First-principles data

formula  case  method  remark  result
S diffusion along the Σ17 (410)[001] symmetric tilt grain boundary in fcc Cu  -  r2SCAN  this method missed its lab check  Q = E_f + Em along [001] (E_f = 0 if no defect must form) 0.61 eV; Q = E_f + Em along [1-40] (E_f = 0 if no defect must form) 1.40 eV
N diffusion along the Σ3 (112)[1-10] symmetric tilt grain boundary in fcc Rh  -  r2SCAN  this method missed its lab check  Q = E_f + Em along [1-10] (E_f = 0 if no defect must form) 0.44 eV; Q = E_f + Em along [11-1] (E_f = 0 if no defect must form) 1.44 eV; activation energy in the easiest direction minus the bulk value -0.79 eV; segregation-corrected activation energy difference, Qgb + E_seg − Q_bulk (easiest direction) -1.58 eV
oxygen diffusing along a symmetric Σ3 (111)[1-10] tilt grain boundary in BCC tungsten  -  r2SCAN  this method missed its lab check  Q = E_f + Em along [1-10] (E_f = 0 if no defect must form) 1.56 eV; Q = E_f + Em along [11-2] (E_f = 0 if no defect must form) 1.56 eV; activation energy in the easiest direction minus the bulk value 1.39 eV; segregation-corrected activation energy difference, Qgb + E_seg − Q_bulk (easiest direction) -2.39 eV
Ti transport along the symmetric Σ13 (510)[001] tilt grain boundary in bcc Mo  -  RPBE  the same calculation in r2SCAN missed its lab check  Q = E_f + Em along [001] (E_f = 0 if no defect must form) 2.77 eV; Q = E_f + Em along [1-50] (E_f = 0 if no defect must form) 4.18 eV; activation energy in the easiest direction minus the bulk value -1.32 eV; segregation-corrected activation energy difference, Qgb + E_seg − Q_bulk (easiest direction) -1.45 eV
Ar diffusion along the coincidence interface of Ru(0001) with Ti-terminated TiN(111)  matched at 16:13 surface cells, rotated by 13.9°, TiN strained by 0.3% and 0.3%  r2SCAN  this method missed its lab check; an idealized interface  Q = E_f + Em along [2-1-10] (E_f = 0 if no defect must form) 3.30 eV; Q = E_f + Em along [01-10] (E_f = 0 if no defect must form) 3.30 eV; activation energy in the easiest direction minus the bulk value -0.41 eV; segregation-corrected activation energy difference, Qgb + E_seg − Q_bulk (easiest direction) -2.28 eV
H grain-boundary diffusion in fcc Au along the Σ5 (310)[001] symmetric tilt boundary  -  RPBE  the same calculation in r2SCAN missed its lab check  Q = E_f + Em along [001] (E_f = 0 if no defect must form) 0.13 eV; Q = E_f + Em along [1-30] (E_f = 0 if no defect must form) 0.23 eV; activation energy in the easiest direction minus the bulk value -0.01 eV; segregation-corrected activation energy difference, Qgb + E_seg − Q_bulk (easiest direction) -0.35 eV
diffusion of C along the (10-13)[1-210] symmetric tilt GB in hcp Ru  -  PBEsol  the same calculation in r2SCAN missed its lab check  Q = E_f + Em along [1-210] (E_f = 0 if no defect must form) 1.82 eV; Q = E_f + Em along [30-3-2] (E_f = 0 if no defect must form) 2.79 eV; activation energy in the easiest direction minus the bulk value 0.24 eV; segregation-corrected activation energy difference, Qgb + E_seg − Q_bulk (easiest direction) -1.19 eV
Ti diffusion along the coincidence interface of Ru(0001) with two sheets of graphene  13:16 coincidence cell, 13.9° rotation, graphene strained -1% and -1%  r2SCAN+rVV10  the same calculation in r2SCAN missed its lab check; an idealized interface  Q = E_f + Em along [2-1-10] (E_f = 0 if no defect must form) 3.25 eV; Q = E_f + Em along [01-10] (E_f = 0 if no defect must form) 3.25 eV; activation energy in the easiest direction minus the bulk value -2.03 eV; segregation-corrected activation energy difference, Qgb + E_seg − Q_bulk (easiest direction) -2.96 eV
Th diffusion along the Σ3(112)[1-10] symmetric tilt GB in fcc Ir  -  PBEsol  the same calculation in r2SCAN missed its lab check  Q = E_f + Em along [1-10] (E_f = 0 if no defect must form) 2.84 eV; Q = E_f + Em along [11-1] (E_f = 0 if no defect must form) 3.67 eV; activation energy in the easiest direction minus the bulk value -0.54 eV; segregation-corrected activation energy difference, Qgb + E_seg − Q_bulk (easiest direction) -2.47 eV
Si diffusion along the coherent interface of W(001) with TiN(001)  1:1 surface unit cells, twist angle 0°, in-plane strain in TiN of 5.9% and 5.9%  r2SCAN  this method missed its lab check; an idealized interface  Q = E_f + Em along [010] (E_f = 0 if no defect must form) 5.81 eV; Q = E_f + Em along [-100] (E_f = 0 if no defect must form) 5.81 eV; activation energy in the easiest direction minus the bulk value 0.56 eV; segregation-corrected activation energy difference, Qgb + E_seg − Q_bulk (easiest direction) 0.31 eV
Mn diffusion along the coincidence interface of Cu(111) with bcc Ta(110)  coincidence lattice with 14:10 surface cells, θ = 10.2°, ε(Ta) = 3.1%, -2.7%  PBEsol  the same calculation in r2SCAN missed its lab check; an idealized interface; may depend on the cell's width  Q = E_f + Em along [-101] (E_f = 0 if no defect must form) 1.79 eV; Q = E_f + Em along [1-21] (E_f = 0 if no defect must form) 1.79 eV; activation energy in the easiest direction minus the bulk value -0.24 eV; segregation-corrected activation energy difference, Qgb + E_seg − Q_bulk (easiest direction) -0.43 eV
Cl diffusion along the coincidence interface of Cu(001) with TiN(001)  13:9 surface unit cells, twist angle 33.7°, in-plane strain in TiN of 1.5% and 1.5%  r2SCAN  this method missed its lab check; an idealized interface  Q = E_f + Em along [110] (E_f = 0 if no defect must form) 0.82 eV; Q = E_f + Em along [-110] (E_f = 0 if no defect must form) 0.82 eV